Simulation summary

An isolated H solute atom in HfZr4N6 (space group Cmcm, no. 63) was studied in r2SCAN meta-GGA, where its solution energy of H on the N site equals 1.31 eV, its enthalpy of solution of H substituting for N at the solubility limit equals 1.44 eV and its relaxation volume of H on the N site equals 0.4 Å³.

Within r2SCAN meta-GGA, an isolated H solute atom in Ga2Hf5N3 (space group R-3m, no. 166) is found to have a solution energy of H on the N site of 0.36 eV, an enthalpy of solution of H substituting for N at the solubility limit of 0.99 eV and a relaxation volume of H on the N site of 1.1 Å³.